At the DFT-PBEsol level, the (111) face of Mg6Bi2N in Fm-3m, no. 225 (10.4 Å slab) shows a work function of 3.6 eV.
At the DFT-HSE06 level, a (110) surface slab of Ta3Nb4Rh (around 9 angstroms thick, outermost niobium swapped out for molybdenum) shows a calculated electronic band gap of 0.0 eV.
At the DFT-r2SCAN level, the (110) surface of Hf5Se4 in I4/m (7.3 Å film) (remark: doubtful) shows a density of states N(E) averaged over approximately EF ± 0.2 eV of 0.287 states/eV per atom.
At the DFT-PBEsol level, Li4OBrCl in Cmcm, no. 63 shows an average volume per atom of 14 Å³/atom.
According to OFR2, Zr substituting for W in W in Im-3m (1 in 32) (remark: doubtful) has a substitution energy of -0.1 eV.
At the r²SCAN+D4 level, SrHOI in P63mc shows an average volume per atom of 23 Å³/atom.
According to DFT-HSE06, a Li atom occupying a Ga lattice site (4-fold site) in Sr2Ni4Ga3Sn in C222, no. 21 (1/9 substitution) has a density of states N(E) averaged over approximately EF ± 0.4 eV of 0.447 states/eV per atom.
According to PBEsol+SOC, the (100) surface of BaCuGe3 in I4mm (4.5 Å film) has a density of states N(E) averaged over approximately EF ± 0.2 eV of 0.603 states/eV per atom.
At the BEEF-vdW level, 1T-titanium ditelluride shows a density of states N(E) averaged over approximately EF ± 0.4 eV of 0.557 states/eV per atom.
According to MACE-MPA-0+D3(BJ) (machine-learned potential), indium monoselenide in Cm, no. 8 has an average volume per atom of 30 Å³/atom.
According to vdW-DF-cx, Ca2PdO3 in Immm, no. 71 has an average volume per atom of 13 Å³/atom.
At the DFT-r2SCAN level, Sr6RhGa2 in P-62m, no. 189 shows a calculated electronic band gap of 0.0 eV.
At the DFT-PBEsol level, Cd substituting for Al (site 1 of 3) in Ca2Pt3CuAl4 in C222 (1 in 12) shows a density of states N(E) averaged over approximately EF ± 0.4 eV of 0.481 states/eV per atom.
At the DFT-PBEsol level, a Na atom occupying a Ca lattice site in Ca2Zn3 in P4/mbm, no. 127 (1/12 substitution) shows a cell length a of 6.908 Å, a unit-cell parameter c of 4.638 Å, an average distance from the dopant site to its 15 nearest neighbors of 3.305 Å and a change in average atomic volume of -1.951 %.
At the DFT-HSE06 level, a (110) surface slab of AuCu2Zn (t_film ≈ 9 Å, surface ∥ parent {101}_tet) (remark: doubtful) shows a density of states N(E) averaged over approximately EF ± 0.2 eV of 0.251 states/eV per atom.
According to HSEsol, a 2D sheet of HfSSe in P21/m, no. 11 (2-layer) has a calculated lowest direct bandgap of 1.399 eV.
At the HSE03 level, Ba2PtPdGa6 in R-3m, no. 166 shows a density of states N(E) averaged over approximately EF ± 0.4 eV of 0.234 states/eV per atom.
At the DFT-r2SCAN level, Ca2Pd6Sb3 in P-62m shows an average volume per atom of 21 Å³/atom.
At the DFT-PBEsol level, a neutral vacant Y site (next to 3 Hf, 12 Ni and 1 Y) in Y3HfNi8 in R3m, no. 160 (36 atoms/cell) shows a density of states N(E) averaged over approximately EF ± 0.4 eV of 0.788 states/eV per atom.
According to DFT-r2SCAN, the (001) face of CeSbTe in P4/nmm, no. 129 (9.0 Å slab) has a density of states N(E) averaged over approximately EF ± 0.2 eV of 1.690 states/eV per atom, a spin polarization P close to the Fermi level of 89.72 % and a highest spin magnetic moment among all atomic sites of 0.906 Bohr magnetons.
At the DFT-r2SCAN level, a neutral vacant Zr site (next to 4 Si and 3 Zn) in Zr2ZnSi in Amm2, no. 38 (28 atoms/cell) shows a density of states N(E) averaged over approximately EF ± 0.4 eV of 0.657 states/eV per atom.
At the DFT-PBEsol level, a neutral Te vacancy (site 2 of 2) in Ag5BiTe6 in C2/m (36-atom cell) shows a density of states N(E) averaged over approximately EF ± 0.4 eV of 0.460 states/eV per atom.
At the DFT-PBEsol level, VW2Fe4Ga in Pmmm, no. 47 shows a bulk modulus K of 250 GPa.
According to DFT-HSE06, Pb substituting for Sn (site 3 of 4) in La3Ru2Sn7 in P2/m (1 in 14) has a substitution energy of 0.6 eV.